First-principles data

Task: estimate the r2SCAN+rVV10 result for Mg(XeF2)2(BF4)2 (space group Fdd2, No. 43).
Answer: net magnetic moment μ 0.00 Bohr magnetons per atom

Task: estimate the r2SCAN+U result for Hg3NiO5 (space group C2/c, No. 15).
Answer: net magnetic moment μ 0.00 Bohr magnetons per atom

Q: What does r2SCAN give for Na4GaAlTa2O10 (space group Pmc21, No. 26)?
A: The net magnetic moment μ is 0.00 Bohr magnetons per atom.

Q: What does r2SCAN give for Ga4As3N (space group P-43m, No. 215)?
A: The net magnetic moment μ is 0.00 Bohr magnetons per atom.

Q: What does HSEsol give for YTiWO5N (space group Pna21, No. 33)?
A: The net magnetic moment μ is 0.00 Bohr magnetons per atom.

Q: What does r2SCAN+rVV10 give for MgSb2 (space group Immm, No. 71)?
A: The net magnetic moment μ is 0.00 Bohr magnetons per atom.

Task: estimate the r2SCAN result for RuAl2 (space group P6222).
Answer: net magnetic moment μ 0.00 Bohr magnetons per atom

Task: estimate the r2SCAN result for Li2CdCl4 (space group P4122, No. 91).
Answer: net magnetic moment μ 0.00 Bohr magnetons per atom

Task: estimate the r2SCAN result for ZnGa4S7 (space group C2, No. 5).
Answer: net magnetic moment μ 0.00 Bohr magnetons per atom

Task: estimate the PBEsol result for LiTiZn2 (space group Fm-3m, No. 225).
Answer: net magnetic moment μ 0.00 Bohr magnetons per atom

Task: estimate the r2SCAN result for lithium peroxide (space group P21/c, No. 14).
Answer: net magnetic moment μ 0.00 Bohr magnetons per atom

Task: estimate the r2SCAN result for CaMgZn2O4 (space group Pmn21, No. 31).
Answer: net magnetic moment μ 0.00 Bohr magnetons per atom

Task: estimate the r2SCAN result for CuGaWMo2O8 (space group Cmc21, No. 36).
Answer: net magnetic moment μ 0.00 Bohr magnetons per atom

Task: estimate the r2SCAN+rVV10 result for NaInSb4 (space group F222).
Answer: net magnetic moment μ 0.00 Bohr magnetons per atom

Q: What does r2SCAN+rVV10 give for RbAgSiTe3 (space group P213, No. 198)?
A: The net magnetic moment μ is 0.00 Bohr magnetons per atom.

Task: estimate the r2SCAN result for Zr3AlC2 MAX phase.
Answer: net magnetic moment μ 0.00 Bohr magnetons per atom

Q: What does r2SCANh give for Cs3Hf3Ge3TaO16 (space group R3m)?
A: The net magnetic moment μ is 0.00 Bohr magnetons per atom.

Q: What does r2SCAN give for HfTi4W3 (space group R-3m, No. 166) (remark: the magnetic order is undecided)?
A: The net magnetic moment μ is 0.15 Bohr magnetons per atom.

Task: estimate the r2SCAN result for GaGe8As (space group R3m).
Answer: net magnetic moment μ 0.00 Bohr magnetons per atom

Task: estimate the r2SCAN result for LiRhO2 (space group I41/amd, No. 141).
Answer: net magnetic moment μ 0.00 Bohr magnetons per atom

Task: estimate the r2SCAN+rVV10 result for NF3 (space group P63mc).
Answer: net magnetic moment μ 0.00 Bohr magnetons per atom

Q: What does r2SCAN give for ScTi4C5 (space group I4/m, No. 87)?
A: The net magnetic moment μ is 0.00 Bohr magnetons per atom.

Q: What does HSE06+D3 give for AgNO3 (space group R3c)?
A: The net magnetic moment μ is 0.00 Bohr magnetons per atom.

Task: estimate the r2SCANh result for ZnBe4(CN2)5 (space group I-4, No. 82).
Answer: net magnetic moment μ 0.00 Bohr magnetons per atom